DFT results

With RPBE, we obtain for the (100) surface of GeSiO4 in P21 (4.4 Å film) (remark: doubtful: it includes the strain energy of another functional's geometry) a surface energy of 0.42 J/m². With PET-OMat-S (machine-learned potential), we obtain for the (010) surface of NbW2SiGe5 in Cm (9.3 Å film) a surface energy of 1.55 J/m². With GGA-PBEsol, we obtain for the ZrTiN$_{2}$ (1 1 0) surface in P4/mmm, No. 123 (4.4-Å-thick slab) a surface energy of 1.52 J/m². With PET-MAD-S 1.6 (machine-learned potential), we obtain for the (1 1 0) facet of titanium disulfide (TiS$_{2}$) in I-42d, No. 122 (7.6-Å-thick slab) a surface energy of -0.05 J/m². Calculations on the Zn$_{3}$STe$_{2}$ (11-20) surface in P3m1, No. 156 (8.3-Å-thick slab) with GGA-PBEsol yield a surface energy of 0.26 J/m². Calculations on the B1 tantalum carbide (1 1 0) surface (7.9-Å-thick slab) with GGA-PBEsol yield a surface energy of 3.67 J/m². Experimentally, TaC (phase not stated) has a mean surface energy of 1.29 J/m² (1373 K). With GGA-PBEsol, we obtain for the LaSrI$_{4}$ (0 0 1) surface in C2/c, No. 15 (9.3-Å-thick slab) (remark: doubtful: it includes the strain energy of another functional's geometry) a surface energy of 0.38 J/m². With GGA-PBE, we obtain for the (11-20) surface of MgGeN2 in P3m1 (9.6 Å film) (remark: doubtful: it includes the strain energy of another functional's geometry) a surface energy of 1.07 J/m². With MACE-MPA-0+D3(BJ) (machine-learned potential), we obtain for the (0 0 1) facet of scandium aluminate (ScAlO$_{3}$) in C2/m, No. 12 (6.4-Å-thick slab) a surface energy of 1.29 J/m². Calculations on the PdCo$_{4}$ (0 1 0) surface in Immm, No. 71 (5.3-Å-thick slab) with EAM (force field) yield a surface energy of 1.97 J/m². Calculations on the rutile germanium dioxide (0 0 1) surface in P4$_{2}$/mnm, No. 136 (5.8-Å-thick slab) with revTPSS (remark: doubtful: it includes the strain energy of another functional's geometry) yield a surface energy of 1.48 J/m². With rSCAN, we obtain for the chalcopyrite beryllium silicon nitride (1 1 0) surface (8.6-Å-thick slab) (remark: doubtful: it includes the strain energy of another functional's geometry) a surface energy of 2.66 J/m². Calculations on the tetragonal zirconia (1 0 0) surface (9.0-Å-thick slab) with MACE-MPA-0 (machine-learned potential) yield a surface energy of 1.26 J/m². Experimentally, ZrO2 (tetragonal, P42/nmc) has a mean surface energy of 0.9 J/m² (powder, nanostructure, surface enthalpy, nanocrystalline, area from XRD crystallite size, oxide melt solution calorimetry). With PW91, we obtain for the (0 0 1) facet of rutile (titanium dioxide) (5.9-Å-thick slab) (remark: doubtful: it includes the strain energy of another functional's geometry) a surface energy of 0.90 J/m². When TiO2 (rutile, P42/mnm) is measured, the mean surface energy is 2.2 J/m² (anhydrous surface). Calculations on the α-iron (1 1 1) surface (4.9-Å-thick slab) with MEAM (force field) yield a surface energy of 2.54 J/m². In the lab, Fe (δ, Im-3m) shows a mean surface energy of 2.22 J/m² (high temperature, printed temperature unit doubtful). Calculations on the W$_{2}$NbSi$_{6}$ (0 0 1) surface in C2/m, No. 12 (9.0-Å-thick slab) with PET-OMAD-S (machine-learned potential) yield a surface energy of 2.72 J/m².